Crystal  Case  Method  Magnetic moment within the SiCl's atomic spheres (at 12.3 fs) [μB]  Magnetic moment within the SiCl's atomic spheres (at 26.2 fs) [μB]  Magnetic moment within the SiCl's atomic spheres (at 43.06 fs) [μB]  Magnetic moment within the SiCl's atomic spheres (at 63.68 fs) [μB]  Magnetic moment within the SiCl's atomic spheres (at 86.32 fs) [μB]  Magnetic moment within the SiCl's atomic spheres (at 109.57 fs) [μB]
Cl:Si0.5Ge0.5(100)-2×1 with one terminal Cl on each of the two atoms of every dimer  recoil ejection of SiCl from the surface, kick 25° from the outward normal at a random open azimuth to the group SiCl as a whole, which has 3 Si-Ge bonds to the surface and whose Si lies 2.03 Å below the highest atom, 1.22 nm² cell at 0 K, one trajectory after a recoil of 7.851 eV  r2SCAN molecular dynamics  0.00  0.00  0.00  0.08  0.04  0.13